Simulation summary

bare (0001)-oriented ruthenium surface, C atom (bonded to 3 H and Si; one of 3 alike) of intact adsorbed SiMe3(OEt), θ = 0.99 nm⁻²; PBEsol ΔSCF on r²SCAN+rVV10 geometries (remark: not checked against measurements; at best metastable, as a reacted form is lower; the hole is probably overscreened in this small cell; a charge-transfer final state, so the main line may lie higher); core-level C 1s binding-energy shift (relative to C bonded to 3 H and Si in gaseous SiMe3(OEt), after adding the adsorbate-free surface's work function): 0.36 eV
bare (110)-oriented molybdenum surface, C atom (bonded to 3 H and Al, and to Mo of the surface) of intact adsorbed AlMe2(OiPr), θ = 0.89 nm⁻²; PBEsol ΔSCF on r²SCAN+rVV10 geometries (remark: not checked against measurements; at best metastable, as a reacted form is lower); C 1s XPS chemical shift from C bound to 3 H and one Al in gas-phase (CH3)2AlOCH(CH3)2, with the work function of the surface before adsorption added: -1.39 eV
bare Pnma-NiSi(010) (shortest cell edge along b), C atom (in CH3; bonded to 3 H, and to Si of the surface; 1.5 Å above the adsorbate-free surface's top heavy atom) of reacted GaMe3 (split into CH3Ga (on Ni and Si) and 2 × CH3 (on Si)), θ = 0.89 nm⁻²; r²SCAN ΔSCF on r²SCAN+rVV10 geometries (remark: not checked against measurements; the thin slab distorts; the surface is metastable, as it has a lower form; other products may be lower); C 1s binding energy shift with respect to C bound to 3 H and one Ga in gaseous trimethylgallium after addition of the adsorbate-free substrate's work function: -1.15 eV; initial-state part of the C 1s shift (relative to C bonded to 3 H and Ga in gaseous GaMe3, after adding the adsorbate-free surface's work function): 1.39 eV; final-state (screening) part of the C 1s shift (relative to C bonded to 3 H and Ga in gaseous GaMe3, after adding the adsorbate-free surface's work function): -2.54 eV
amorphous SiO2 with 4.1 Si-CH3 per nm², C atom (bonded to 2 N, and to Si of the surface) of intact adsorbed 1,3-dimethylimidazol-2-ylidene, coverage 0.69 per nm²; PBEsol ΔSCF on r²SCAN+rVV10 geometries (remark: not checked against measurements; one small patch, and a learned potential made the glass); core-level C 1s binding-energy shift (relative to C bonded to 2 N in gaseous IMe): 1.26 eV
bare MgO (100) substrate, C atom (bonded to 3 H and C) of intact adsorbed acetic acid, θ = 0.71 nm⁻²; HSE06 ΔSCF on r²SCAN+rVV10 geometries (remark: not checked against measurements; at best metastable, as a reacted form is lower); ΔBE(C 1s) vs. C bonded to 3 H and C in AcOH(g): -0.63 eV
distorted, bare (100) slab of cubic TaN, C atom (bonded to H and 2 C, and to Ta of the surface) of intact adsorbed hexafluoroacetylacetone (enol), θ = 0.65 nm⁻²; PBEsol ΔSCF on r²SCAN+rVV10 geometries (remark: not checked against measurements; the thin slab distorts; the surface is metastable, as it has a lower form; the slab is probably too thin, so it may be 0.4 eV off); core-level C 1s binding-energy shift (relative to C bonded to H and 2 C in gaseous Hhfac, after adding the adsorbate-free surface's work function): -3.35 eV
clean Si0.5Ge0.5(100)-p(2×2) with buckled dimers, C atom (bonded to 3 H and C) of intact adsorbed acetic acid, θ = 0.82 nm⁻²; r²SCAN ΔSCF on r²SCAN+rVV10 geometries (remark: not checked against measurements; one random arrangement of the alloy; less sure, as electrons probably drifted into a level that the hole pulls down); ΔBE(C 1s) vs. C bonded to 3 H and C in AcOH(g): -0.21 eV; C 1s BE shift due to final-state effects (ref. C bound to 3 H and C in AcOH vapour): -1.71 eV
baddeleyite (zirconium dioxide), C–Si complex (C_O–Si_Zr), charge -2, on the O site with 4 Zr at 2.15 to 2.27 Å, atom: C with 1 Si at 1.81 Å and 3 Zr at 2.24 to 2.25 Å, part of the defect; PBEsol ΔSCF on r²SCAN geometries (remark: such values missed their lab check; less sure, as charge may have moved towards the hole); C 1s core-level binding energy shift relative to interstitial C in charge state +4: -10.64 eV
bare NiAl (110) substrate, C atom (bonded to 3 H and C; one of 2 alike) of intact adsorbed SiH3(NEt2), θ = 1.08 nm⁻²; RPBE ΔSCF on r²SCAN+rVV10 geometries (remark: not checked against measurements; the hole is probably overscreened in this small cell); core-level C 1s binding-energy shift (relative to C bonded to 3 H and C in gaseous SiH3(NEt2), after adding the adsorbate-free surface's work function): -0.76 eV
dimerized Si(100) (2×1) with a monolayer of F, one on each dimer atom, C atom (in C7H5CoO2; bonded to O and Co) of reacted CoCp(CO)2 (inserted into a surface Si-Si bond), θ = 0.85 nm⁻²; PBEsol ΔSCF on r²SCAN+rVV10 geometries (remark: not checked against measurements; other products may be lower; less sure, as electrons probably drifted into a level that the hole pulls down); core-level C 1s binding-energy shift (relative to C bonded to O and Co in gaseous CoCp(CO)2): -0.61 eV
bare (110)-oriented tungsten surface, C atom (in C6H18HfN3; bonded to 3 H and N; one of 6 alike) of the adsorbed product of the step Hf(NMe2)4 → Hf(NMe2)3* + NMe2*, θ = 0.88 nm⁻²; PBEsol ΔSCF on r²SCAN+rVV10 geometries (remark: not checked against measurements; the product may have lower forms); BE(C 1s) + Φ(adsorbate-free surface) − BE(C 1s, C bonded to 3 H and N in Hf(NMe2)4 gas): -0.62 eV
bare (111)-oriented iridium surface, C atom (in C6H5CoO; bonded to O and Co, and to Ir of the surface) of the adsorbed product of the step CoCp(CO)2 → Co(C5H5)(CO)* + CO*, θ = 0.98 nm⁻²; RPBE ΔSCF on r²SCAN+rVV10 geometries (remark: not checked against measurements; the product may have lower forms); C 1s core-level shift (CLS) referenced to gaseous CpCo(CO)₂ (C bonded to O and Co) after addition of the adsorbate-free substrate's work function: -1.64 eV
(0001)-oriented β-Si3N4 with surface concentrations of 6.0 × 10¹⁴ NH2/cm² and 6.0 × 10¹⁴ NH/cm², C atom (in C9H24HfN3; bonded to 2 H, N and C; one of 3 alike) of the adsorbed product of the step N-H* + Hf(NEtMe)4 → N-Hf(NEtMe)3* + HNEtMe, θ = 0.67 nm⁻²; r²SCAN ΔSCF on r²SCAN+rVV10 geometries (remark: not checked against measurements; the product may have lower forms); XPS chemical shift of C 1s vs. C bonded to 2 H, N and C in Hf(NEtMe)4(g): -1.39 eV; initial-state part of the C 1s shift (relative to C bonded to 2 H, N and C in gaseous Hf(NEtMe)4): -0.55 eV; final-state (screening) part of the C 1s shift (relative to C bonded to 2 H, N and C in gaseous Hf(NEtMe)4): -0.84 eV
HfO2 (amorphous, 6.7 surface OH per nm²), C atom (bonded to 3 H and C; one of 4 alike) of intact adsorbed SiH3(NiPr2), θ = 0.84 nm⁻²; HSE06 ΔSCF on r²SCAN+rVV10 geometries (remark: not checked against measurements; one small patch, and a learned potential made the glass); ΔBE(C 1s) vs. C bonded to 3 H and C in SiH3(NiPr2)(g): -0.37 eV
alpha-aluminum oxide, C–vacancy complex (C_O–V_O), charge +2, atom: C with 1 O at 1.75 Å and 3 Al at 1.96 to 2.13 Å, part of the defect; PBEsol ΔSCF on r²SCAN geometries (remark: such values missed their lab check; less sure, as charge may have moved towards the hole); C 1s core-level binding energy shift relative to substitutional C on the Al site in charge state +1: -6.62 eV
clean C54-TiSi2(001), C atom (bonded to 3 H and C; 2.7 Å above the adsorbate-free surface's top heavy atom) of intact adsorbed AlEt3, θ = 0.64 nm⁻²; PBEsol ΔSCF on r²SCAN+rVV10 geometries (remark: not checked against measurements; the thin slab distorts; the surface is metastable, as it has a lower form); core-level C 1s binding-energy shift (relative to C bonded to 3 H and C in gaseous AlEt3, after adding the adsorbate-free surface's work function): -1.58 eV
bare TiN (100) substrate, C atom (bonded to H and 2 C, and to Ti of the surface) of intact adsorbed (benzene)(1,3-cyclohexadiene)ruthenium, θ = 0.86 nm⁻²; PBEsol ΔSCF on r²SCAN+rVV10 geometries (remark: not checked against measurements; partly dissociated, with a bond stretched by over 18%); core-level C 1s binding-energy shift (relative to C bonded to H, 2 C and Ru in gaseous Ru(C6H6)(chd), 1.41, 1.42 and 2.24 Å from its heavy neighbours, after adding the adsorbate-free surface's work function): -2.93 eV
bare Cu(111), C atom (in CO; bonded to O, and to 3 Cu of the surface) of reacted COS (split into CO (on Cu) and S (on Cu)), coverage 1.14 per nm²; PBEsol ΔSCF on r²SCAN+rVV10 geometries (remark: not checked against measurements; other products may be lower); C 1s CLS with the bare substrate's work function added, vs. gaseous COS (C site bonded to O and S): -4.51 eV
bare non-crystalline InGaZnO4, C atom (bonded to F and 2 C, and to Zn of the surface) of intact adsorbed hexafluorobutadiene, θ = 0.86 nm⁻²; r²SCAN ΔSCF on r²SCAN+rVV10 geometries (remark: not checked against measurements; one small patch, and a learned potential made the glass; a bond of the surface opens); core-level C 1s binding-energy shift (relative to C bonded to 2 C and F in gaseous C4F6): -2.14 eV; initial-state part of the C 1s shift (relative to C bonded to 2 C and F in gaseous C4F6): -0.25 eV; final-state (screening) part of the C 1s shift (relative to C bonded to 2 C and F in gaseous C4F6): -1.89 eV
4H-silicon carbide, P–vacancy complex (P_Si–V_Si), 4H polytype, charge -3, on the Si site with 4 C at 1.88 to 1.89 Å and the Si site with 4 C at 1.89 to 1.90 Å, atom: C with 3 Si at 1.77 Å, 2.1 Å from the defect; HSE06 ΔSCF on r²SCAN geometries (remark: such values missed their lab check); C 1s BE shift referenced to the same crystallographic site in the pristine host: -3.09 eV; C 1s BE shift referenced to the mean over C sites in the pristine host: -3.12 eV
bare CoSi2(111), ending in a Si-Co-Si trilayer, C atom (in C6H18N3Si; bonded to 3 H and N; one of 6 alike) of reacted SiH(NMe2)3 (split into C6H18N3Si (on Co and Si) and H (on Co)), coverage 0.91 per nm²; RPBE ΔSCF on r²SCAN+rVV10 geometries (remark: not checked against measurements; other products may be lower); ΔEB(C 1s) relative to gas-phase 3DMAS (C bound to 3 H and N), with Φ of the adsorbate-free surface added to the adsorbate's EB: -0.06 eV
bare RuAl(110), C atom (bonded to H, 2 C and Zr; one of 5 alike) of intact adsorbed ZrCp(NMe2)3, coverage 1.00 per nm²; PBEsol ΔSCF on r²SCAN+rVV10 geometries (remark: not checked against measurements; the hole is probably overscreened in this small cell; a charge-transfer final state, so the main line may lie higher); core-level C 1s binding-energy shift (relative to C bonded to H, 2 C and Zr in gaseous ZrCp(NMe2)3, after adding the adsorbate-free surface's work function): -0.09 eV
hydroxylated wurtzite ZnO(0001), with 5.6 bridging OH per nm², C atom (in C5H7O2; bonded to 3 H and C; one of 2 alike) of reacted acetylacetone (enol) (split into C5H7O2 (on Zn) and H (on O)), coverage 0.92 per nm²; PBEsol ΔSCF on r²SCAN+rVV10 geometries (remark: not checked against measurements; the slab has an unscreened polarization field; other products may be lower); C 1s core-level shift (CLS) referenced to the C atom bonded to 3 H and one C, 1.50 Å from the adjacent heavy atom, in an isolated acetylacetone molecule: -2.01 eV
atomistic model 4 of SiO2 on the basal planes of 4H-SiC, C atom (bonded to 1 N at 1.56 Å and 3 Si at 1.93 to 1.95 Å; bonded to the added N; 1.3 Å into the 4H-SiC from the interface at the Si face (0001) of 4H-SiC) at a C dangling bond (backed by three C, a C on a Si site of the top layer) with N in place of the C (charge 0; 0.9 Å into the 4H-SiC from the interface at the Si face (0001) of 4H-SiC) in a stack; r²SCAN ΔSCF on HSE06 geometries (remark: atoms' shifts narrowly missed their lab check; one small model of the interface); EB(C 1s, with defect) − EB(C 1s, same atom without defect): 0.64 eV